First-principles data

1. Al4NP3 in Amm2, #38: PBEsol elastic Debye temperature 563.9 K
2. Cd2MgSTe2 in I-4m2: MGGAC hole mass (harmonic mean over directions) 0.450 m_e
3. Hf3ZrS8 in P2/m, #10: r2SCAN (remark: doubtful: two programs disagree under PBEsol) lattice constant a 6.246 Å, lattice constant c 11.57 Å
4. Au2AgZn in P4/mmm, #123, at 8 GPa: MS-B86bl volume 15.5 Å³ per atom
5. LaScPt2Zn in I-4m2, #119, -3% biaxial strain in the (001) plane: r2SCAN+SOC volume 20.2 Å³ per atom
6. Li2BeSnTe4 in I-4, #82: PBEsol+D3 calculated smallest direct gap 1.365 eV
7. Rb2AuCuSe2 in C2/m, #12, -1% uniaxial strain along [100]: PBEsol calculated smallest direct gap 1.363 eV
8. InAl2B2N5 in Imm2: optPBE-vdW calculated smallest direct gap 2.189 eV
9. AcScSO6 in P312: PBEsol mean electron effective mass 0.54 electron masses
10. HfNb2C in Cmmm, #65: MACE-MPA-0 (machine-learned potential) volume 16.4 Å³ per atom
11. Rb2ZrCl2Br4 in C2/m, #12, -2% uniaxial strain along [010]: DD-RSH-CAM calculated smallest direct gap 5.581 eV
12. SrPbO2 in Pmmn: PBEsol (remark: doubtful) mean electron effective mass 0.91 electron masses